DFT results

Ga₂ZnZr (space group P4/mmm) / DFT (r2SCAN) / average volume per atom 16.5 Å³/atom
InPd₂SnSr (space group P2₁/m) / DFT (r2SCAN) / average volume per atom 23.4 Å³/atom
Ba3Ni6V2O8(AsO4)4 (space group P1) / r2SCAN+U / average volume per atom 12.8 Å³/atom
Ca₂P (space group Fm3̄m) / r2SCAN+rVV10 / average volume per atom 26.1 Å³/atom